optB88-vdW//r2SCAN+rVV10 gives the reaction Zr(NMe2)4 → Zr(NMe2)3* + NMe2* (Zr(NMe2)4 = tetrakis(dimethylamido)zirconium) on bare (110) face of molybdenum (surface cell area 1.12 nm²) (remark: not checked against measurements) a reaction energy (from the separated reactants to the adsorbed products) of -3.55 eV. PBE0-D3(BJ)//ωB97X-D3(BJ) gives the gas-phase dissociative ionization e⁻ + IrO → Ir⁺ + O + 2 e⁻ (remark: not checked against measurements; a ground state's spin is unsure) a thermochemical threshold energy at 0 K of 13.43 eV. ωB97M-V/SMD//B3LYP-D4 predicts that GeH₂(SiH₃)–SiH₃ + H2O (aqueous Ge–Si cleavage assisted by NH₃, SiGe cluster model) (with 3 extra water molecules treated explicitly, 1 mol L⁻¹ etchant, direct pathway involving no adduct) (remark: this method missed its lab check; ωB97M-V's barriers for Ge and SiGe are far above those from measured etch rates) has a gas-phase electronic part of the Gibbs energy barrier at 25 °C of 124.4 kJ/mol, a continuum solvation part of the Gibbs energy barrier at 25 °C of -12.2 kJ/mol, a zero-point part of the Gibbs energy barrier at 25 °C of -8.4 kJ/mol, a thermal enthalpy part of the Gibbs energy barrier at 25 °C of -0.4 kJ/mol and an entropic (-TΔS) part of the Gibbs energy barrier at 25 °C of 51.0 kJ/mol. RPBE ΔSCF on r2SCAN+rVV10 geometries predicts that a surface Ru atom (bonded to 9 Ru, and to Al of the adsorbate; level with the adsorbate-free surface's top heavy atom) beside intact adsorbed AlCl3 on bare Ru(0001) (coverage 0.99 per nm²) (remark: its lab check passed, but had no case like this; at best metastable, as a reacted form is lower) has a core-level Ru 3d5/2 binding energy (from the Fermi level, calibrated to one measured line) of 279.54 eV and a core-level Ru 3d5/2 binding-energy shift (relative to the substrate's own line) of -0.46 eV. HSE06 ΔSCF on r2SCAN+rVV10 geometries gives a surface Zn atom (bonded to 3 O, and to N of the adsorbate; 1.5 Å below the adsorbate-free surface's top heavy atom) beside intact adsorbed SiH3(NMe2) on clean amorphous InGaZnO₄ surface (0.86 nm⁻² coverage) (remark: its lab check passed, but had no case like this; one small patch, and a learned potential made the glass; at best metastable, as a reacted form is lower) a core-level Zn 2p3/2 binding-energy shift (relative to the substrate's own line) of 0.14 eV. r2SCAN+rVV10 predicts that single cobalt adatom on suspended monolayer SnS₂ (1T polytype) without defects (in its adsorbed configuration) has a net spin moment of 1 μB. r2SCAN+rVV10 gives the reaction Si3H8(g) → Si2H5* + SiH3* (dissociative adsorption) at the two atoms of one dimer (bare Ge and bare Ge) on otherwise H-passivated Ge(001)-2×1 surface (2.56 nm² supercell) (remark: this method missed its lab check on barriers; one fragment hasn't reached its own site; other bonds change too) a reverse barrier of 0.25 eV. rev-vdW-DF2 predicts that a single substitutional Sb impurity in the surface plane of Rh(111) (remark: this method missed its lab check on pure metals) has a substitution energy (Sb taken from gaseous SbH3 minus 3/2 H2, Rh returned to solid Rh) of -3.40 eV and a segregation energy (from the like site 4.3 Å deep, negative if this site is favored) of -1.71 eV. DD-r2SCAN predicts that Fe on C's site in C [Fd-3m] (net spin 0 μB at charge 0 and 1 μB at charge -1) has a mass-weighted displacement ΔQ between the charge states (0/-1) of 0.84 amu^½ Å and a largest displacement of an atom between the charge states (0/-1) of 0.11 Å. LAK with a full core hole on r2SCAN geometries gives an O atom (neighbours Ga at 1.83 Å (which has 4 O), Ga at 1.85 Å (4 O), In at 2.32 Å (6 O)) in amorphous In-Ga-Zn oxide (In:Ga:Zn = 1:2:1) (defect-free, quenched sample 4, 1 eV broadening, energy scale calibrated to ZnO's measured peak) (remark: not checked against measurements; a learned potential made the glass) a peak cross-section of the O K-edge absorption (1st of 3 peaks) of 1.08 Mb, a peak cross-section of the O K-edge absorption (2nd of 3 peaks) of 1.01 Mb and a peak cross-section of the O K-edge absorption (3rd of 3 peaks) of 0.48 Mb. r2SCAN-D4//PBE0-D3(BJ) gives the gas-phase reaction Zr(NMe2)2(OH)2 → Zr(NMe2)(OH)2 + NMe2 (remark: not checked against measurements) a bond dissociation enthalpy at 298 K of 327.4 kJ/mol. HSE06 + Boltzmann transport with a constant mean free path gives HfRh₃B [Pm3̄m] (DFT-r2SCAN optimised crystal structure) (remark: not checked against measurements; its Fermi surface is small, so slight doping could change this greatly; it has a gap, or nearly one, in some functional, so may be no metal) a transverse orbital magnetoresistance Δρ/ρ (averaged over three axes, with field times mean free path at 100 T nm) of 4.5 %, a transverse orbital magnetoresistance Δρ/ρ (averaged over three axes, with field times mean free path at 1000 T nm) of 340 %, a longitudinal orbital magnetoresistance Δρ/ρ (averaged over three axes, with field times mean free path at 100 T nm) of 0.056 % and a longitudinal orbital magnetoresistance Δρ/ρ (averaged over three axes, with field times mean free path at 1000 T nm) of 0.24 %. r2SCAN-D4//ωB97X-D3(BJ) predicts that the gas-phase ion-pair formation e⁻ + Mg(OH)(OEt) → Mg(OEt)⁺ + OH⁻ + e⁻ (remark: not checked against measurements) has a thermochemical threshold energy at 0 K of 10.16 eV. DFT-r2SCAN predicts that the palladium interstitial (Pdᵢ) in rutile (TiO₂) has a Bader charge of the Pd atom (defect charge +4) of 1.41 e, a Bader charge of the Pd atom (defect charge +3) of 1.18 e, a Bader charge of the Pd atom (defect charge +2) of 0.89 e and a Bader charge of the Pd atom (defect charge 0) of 0.35 e. PBEsol + dilute-defect thermodynamics predicts that PtAl [P213] (0.2 at.% excess Al) (remark: the same calculation in r2SCAN missed its lab check on diffusion in compounds) has an effective activation energy at 300 °C of diffusion by the Al vacancy, formation plus migration of 4.06 eV, an effective activation energy at 300 °C of diffusion by the Pt vacancy, formation plus migration of 2.79 eV, an effective activation energy at 300 °C of diffusion by the Al antisite-vacancy pair, formation plus migration of 2.79 eV, an effective activation energy at 300 °C of diffusion by the Pt antisite-vacancy pair, formation plus migration of 7.78 eV, an effective activation energy at 300 °C of diffusion by the Al interstitial, formation plus migration of 4.00 eV and an effective activation energy at 300 °C of diffusion by the Pt interstitial, formation plus migration of 6.19 eV. r2SCAN ΔSCF on r2SCAN+rVV10 geometries predicts that a surface Al atom (bonded to 5 O; 1.8 Å below the surface's top heavy atom; one of 5 alike) of hydroxyl-terminated alpha-Al₂O₃(11̄02) with 4.1 terminal and 4.1 bridging OH groups per square nanometer has a core-level Al 2p3/2 binding-energy shift (relative to the substrate's own line) of 0.47 eV, an initial-state part of the Al 2p3/2 shift (relative to the substrate's own line) of 0.26 eV and a final-state (screening) part of the Al 2p3/2 shift (relative to the substrate's own line) of 0.21 eV. a collision-limit estimate on ωB97M(2)//PBE0-D3(BJ) predicts that the gas-phase reaction SnH3(OEt) → SnH3 + OEt (remark: not checked against measurements) has a log10 of an upper bound on the high-pressure rate constant in s⁻¹ (200 °C) of -17.3, a log10 of an upper bound on the high-pressure rate constant in s⁻¹ (300 °C) of -11.0 and a log10 of an upper bound on the high-pressure rate constant in s⁻¹ (400 °C) of -6.5. CCSD(T)//ωB97X-D3(BJ) predicts that the gas-phase dissociative ionization e⁻ + AlMe(SMe) → AlMe⁺ + SMe + 2 e⁻ (remark: not checked against measurements) has a thermochemical threshold energy at 0 K of 10.14 eV. r2SCAN-D4//PBE0-D3(BJ) predicts that gaseous PtF6 (remark: spin-orbit coupling is treated only roughly) has an energy of the broken-symmetry singlet relative to the triplet of 14.2 kJ/mol. DFT-r2SCAN predicts that an O atom (bonded to 2 In and 2 Zn; 3.61 Å from the defect) at interstitial H (charge -1; as a hydroxyl; nearest metals Ga at 2.5 Å, Zn at 2.6 Å, Zn at 2.6 Å, In at 2.6 Å and Zn at 2.7 Å) in amorphous InGaZnO_x (In/Ga/Zn molar ratio 1/1/4) (remark: such values missed their lab check; a learned potential made the glass; it may ionize in a larger cell; metals trap two of the electrons, and in HSE06 such forms are almost never as stable as charge +1) has a quadrupole coupling C_Q of ¹⁷O of 1.86 MHz and a field-gradient asymmetry η of 0.54. HSE06 on r2SCAN+rVV10 geometries predicts that a slab model of the orthorhombic Pca21 HfO₂ (010) surface (free-standing, 6 cation layers) (polar c axis, coverage of 1 HCl per 26 Å² on each face) (remark: not checked against measurements; sensitive to the arrangement of H) has a magnitude of the difference between its faces' vacuum levels of 0.00 eV and a change in ionisation energy from the bare film (from the bulk band edge, mean of both faces) of 0.72 eV. harmonic transition-state theory on r2SCAN+rVV10//rev-vdW-DF2 gives Si₂H₆* -> SiH₃SiH₂* + H* on IrSi(011) with Si termination, in the b < a < c setting (remark: the same calculation in rev-vdW-DF2 missed its lab check on barriers; it probably has a faster way to split) a log10 of the forward rate constant in s⁻¹ (200 °C) of 10.2, a log10 of the forward rate constant in s⁻¹ (300 °C) of 10.5, a log10 of the forward rate constant in s⁻¹ (400 °C) of 10.7 and a log10 of the reaction probability per collision from the gas (300 °C) of -0.7. r2SCAN+rVV10 predicts that a slab model of the tetragonal Hf₀.₅Zr₀.₅O₂ (112) surface (P42/nmc, free-standing, 8 cation layers) (indexed using lattice parameters 3.6, 3.6 and 5.2 Å, Hf planes alternating with Zr planes, 1 additional peroxidic O per 37 Å² on each of the two surfaces) (remark: not checked against measurements) has an effective coordination number in cation layer 1 (counted from the surface, mean of both faces) of 5.8, an effective coordination number in cation layer 2 (counted from the surface, mean of both faces) of 6.7, an effective coordination number in cation layer 3 (counted from the surface, mean of both faces) of 7.3 and an effective coordination number in cation layer 4 (counted from the surface, mean of both faces) of 6.3. r2SCAN ΔSCF on r2SCAN+rVV10 geometries predicts that a surface Ta atom (bonded to 5 N, and to 2 C of the adsorbate; 0.6 Å below the adsorbate-free surface's top heavy atom; one of 2 alike) beside intact adsorbed pyridine on clean c-TaN(100) with a distorted structure (0.65 nm⁻² coverage) (remark: its lab check passed, but had no case like this; the thin slab distorts; the surface is metastable, as it has a lower form; the slab is probably too thin, so it may be 0.4 eV off; its calibration, in a metal, may not carry over) has a core-level Ta 4f7/2 binding energy (from the Fermi level, calibrated to one measured line) of 23.91 eV. r2SCAN+rVV10 predicts that Pca2₁ ZrO₂ with 3.12% Ca on cation sites, compensated by vacancies on 1.56% of O sites ((001) layer biaxially strained by +1%, one Zr₃₁CaO₆₃ quasirandom cell, no configurational averaging) has a mean Born effective charge of Ca of 2.55 e, a mean Born effective charge of Zr of 5.34 e and a mean Born effective charge of O of -2.67 e. LAK gives Tl [Im3̄m] (DFT-r2SCAN optimised crystal structure) (remark: the lattice has imaginary phonons at 295 K in one or more functionals) a ballistic conductance per area (across the (001) plane) of 0.735 ×10¹⁵ S/m², a ballistic conductance per area (across the (110) plane) of 0.782 ×10¹⁵ S/m² and a ballistic conductance per area (across the (111) plane) of 0.743 ×10¹⁵ S/m². B2GP-PLYP-D3(BJ)//ωB97X-D3(BJ) predicts that gaseous AlCl2(OSiMe3) (name: dichloro(trimethylsiloxo)aluminium) (remark: not checked against measurements) has a vertical ionization energy of 10.44 eV, an adiabatic ionization energy of 9.32 eV, an adiabatic electron affinity of 1.00 eV and an anion vertical detachment energy of 2.46 eV. r2SCAN + transition-state theory with a kT/h prefactor predicts that an N DB with three Ga back bonds near the Si₃N₄/GaN interfaces on the polar faces (1.0 Å into the GaN from interface 2, the N face, (000-1), of GaN against Si3N4, total charge 0, reaction: among the atoms of N• + H2, a step that breaks N-Si and forms N-H and Si-N) (remark: one path at one site in one model; a more direct path may be much lower; not checked against measurements) has a log10 of the zero-point-corrected forward rate per second (at 125 °C) of -0.5 and a log10 of the zero-point-corrected forward rate per second (at 400 °C) of 5.2. r2SCAN+rVV10//rev-vdW-DF2 gives the reaction CH3CCH* → CH3CC* + H* on Al-terminated θ-CuAl2(001) (remark: the same calculation in rev-vdW-DF2 missed its lab check) an activation barrier from the adsorbed reactant of 1.73 eV and an energy of the transition state relative to the gas-phase reactant of -0.72 eV. DFT-r2SCAN gives a defect pair of substitutional zinc and the hydrogen interstitial (Zn_Si–Hᵢ) in Si (charge 0, C1 but nearly Cs symmetry, local vibrational mode: the highest of 2, mainly a stretch of Si-H) (remark: a nearby empty level may soften the modes too much; rough, as the stretch pulls hard on its neighbours) a harmonic wavenumber of 2285 cm-1, a harmonic wavenumber (64-site cell, one k-point) of 2220 cm-1, a harmonic wavenumber (D in place of the defect's H) of 1634 cm-1 and a harmonic wavenumber (³⁰Si in place of ²⁸Si at a Si 1.49 Å from the defect's H) of 2284 cm-1. transition-state theory on r2SCAN+rVV10 gives the reaction Si-N + H2O → Si-OH + H-N of one molecule with one Si-N bond in amorphous SiOCN with 11% H (modelled as Si40O40N18C10H14) (at one 1.73 Å bond picked as typical, with the attacked Si bonded to 2 O, 1 N and 1 C, and the leaving N to 3 Si at angles of 116° and 118° to the bond) (remark: not checked against measurements; the glass is a bond-switching model; the attacked bond doesn't fully break; a higher saddle may lie on the way; no tunnelling or back reaction) a log10 of the prefactor in s⁻¹ (including the zero-point term, 900 °C) of 11.2. ωB97M-V//ωB97X-D3(BJ) predicts that loss of NH₂ from gas-phase Se(NH₂)₂⁺ to form Se(NH₂)⁺ (remark: not checked against measurements; spin-contaminated) has a dissociation energy at 0 K of 2.82 eV.